DFT results

Q: What does optB86b-vdW give for Pd5Bi [Cmme]?
A: The density of states within about 0.4 eV of the Fermi energy is 0.819 states/eV per atom.

Task: estimate the DFT-r2SCAN result for Al6CuRu5 [Cmmm, no. 65].
Answer: density of states within about 0.4 eV of the Fermi energy 0.529 states/eV per atom

Task: estimate the r²SCAN-L result for Au3CrPd4 [I4/mmm, no. 139] (no spin).
Answer: density of states within about 0.4 eV of the Fermi energy 1.228 states/eV per atom and energy relative to the FM-initialized state 1401 meV per Cr atom

Q: What does rev-vdW-DF2 give for HfSSe2TaTe [C2/m, no. 12] (+1.6% biaxial strain in the (010) plane, other dimensions held)?
A: The density of states within about 0.4 eV of the Fermi energy is 0.412 states/eV per atom, the strain energy is 2.970 meV atom⁻¹ and the mean in-plane stress σ∥ (positive = tensile) is 1.244 GPa.

Task: estimate the DFT-r2SCAN result for FeGa4 [P4/mmm, no. 123].
Answer: density of states within about 0.4 eV of the Fermi energy 0.427 states/eV per atom, spin polarisation of the electronic states near the Fermi level -5.97 % and highest spin magnetic moment among all atomic sites 2.391 Bohr magnetons

Q: What does DFT (LDA) give for C2Mn2Y [I4/mmm, no. 139] (no spin)?
A: The density of states within about 0.4 eV of the Fermi energy is 0.882 states/eV per atom.

Task: estimate the vdW-DF result for Ga2N3P3Sb4 [P3m1, no. 156].
Answer: density of states within about 0.4 eV of the Fermi energy 0.398 states/eV per atom

Task: estimate the DFT-PBEsol result for Al2Li5 [C2/c, no. 15].
Answer: density of states within about 0.4 eV of the Fermi energy 0.335 states/eV per atom

Task: estimate the r²SCAN+SOC result for Au5Mg3PdZn3 [Imm2, no. 44] (+1.5% uniaxial strain along [100]).
Answer: density of states within about 0.4 eV of the Fermi energy 0.256 states/eV per atom

Q: What does HISS+SOC give for Nb2SSeTe2 [P3m1, no. 156] (+1% biaxial strain in the (0001) plane)?
A: The density of states within about 0.4 eV of the Fermi energy is 0.465 states/eV per atom.

Task: estimate the DFT (LDA) result for NbS6SnZr [P-31c, no. 163].
Answer: density of states within about 0.4 eV of the Fermi energy 0.258 states/eV per atom

Q: What does DFT-PBEsol give for B2NpSi [R-3m, no. 166]?
A: The density of states within about 0.4 eV of the Fermi energy is 1.555 states/eV per atom, the spin polarisation of the electronic states near the Fermi level is 69.33 % and the highest spin magnetic moment among all atomic sites is 3.206 Bohr magnetons.

Task: estimate the BLYP result for Ca2LuP3Pt7 [I-4m2, no. 119].
Answer: density of states within about 0.4 eV of the Fermi energy 0.311 states/eV per atom

Task: estimate the DFT-HSE06 result for MoNb3Ta2W6 [Immm, no. 71].
Answer: density of states within about 0.4 eV of the Fermi energy 0.511 states/eV per atom

Q: What does rev-vdW-DF2 give for ZnHg3P8 [C2/m] (+1.5% biaxial strain in the (100) plane, other dimensions held) (remark: doubtful: a control may not isolate what it is meant to, or may not be quite as described)?
A: The density of states within about 0.4 eV of the Fermi energy is 0.183 states/eV per atom.

Q: What does DFT (LDA) give for Ru3Ir [P3m1] (-3.6% biaxial strain in the (0001) plane)?
A: The density of states within about 0.4 eV of the Fermi energy is 0.810 states/eV per atom.